First-principles data

LDA run on ordered Sn0.25Si0.25Ge0.5 (P-4m2) finished: shear modulus (Hill average) = 47.44 GPa, Young's modulus (Hill average) = 115.8 GPa, energy of mixing from SiGe and SnGe in the F-43m structure = 39.44 meV/atom
GGA-PBEsol run on ScPb2TaO6 (Amm2), Bi_Pb, on 1 of 6 sublattice sites finished: lattice constant a = 8.202 Å, lattice constant b = 5.747 Å, lattice constant c = 5.721 Å, mean distance from the doped site to its 3 nearest neighbours = 2.282 Å, change in volume per atom = -0.865 %
PET-OMat-S (machine-learned potential) run on indium(III) telluride (In2Te3) (R-3m), freestanding sheet, number of layers: 1 (remark: doubtful: it includes the strain energy of another functional's geometry) finished: formation energy = -0.24 eV per atom
GGA-PBEsol run on lautite (CuAsS), (001) facet, film 10.7 angstroms in thickness finished: work function = 4.87 eV
GGA-PBE run on MgBe3O4 (Cm), neutral V_Be (site 1 of 3), 32-atom host supercell (remark: doubtful) finished: theoretical gap between filled and empty levels = 0.113 eV
r²SCAN run on Rb4B4Se9S3 (P1) finished: mean distance from S to its nearest neighbour = 1.892 Å
r2SCAN+rVV10 run on TiTaVC3 (I4mm) finished: density of states within about 0.4 eV of the Fermi level = 0.423 states/eV per atom
GGA-PBEsol run on Ti4CN3 (Cmmm), neutral C_N (site 1 of 2), 32-atom supercell, referenced to the pure elements finished: formation energy = 2.01 eV
HSE06@PBE run on Ga8Se5TeS2, sheet finished: theoretical band gap = 2.54 eV
GGA-PBEsol run on CuAu-I ordered In0.5Ga0.5As (P-4m2), Ti_Ga, on 1 of 8 sublattice sites finished: theoretical widest gap near the Fermi level = 0.283 eV, theoretical gap between filled and empty levels = 0.000 eV [lab value: In0.5Ga0.5As (alloy, F-43m): band gap 0.72 eV (polycrystal, 300 K, direct, n = 5e16 to 2.5e18 cm-3, photoconductivity)]
GGA-PBEsol run on CSi5N8 (I-4), neutral Si_C, 56-atom supercell, referenced to the pure elements (remark: doubtful) finished: formation energy = -5.24 eV
GGA-PBEsol run on ordered TaAs0.5P0.5 (P-6m2) finished: lowest optical phonon at the zone centre (negative if imaginary) = 154.6 cm⁻¹